DFT results

According to r²SCAN+rVV10, Sb2TeCl (R-3m) has an E_f of -0.4 eV atom⁻¹.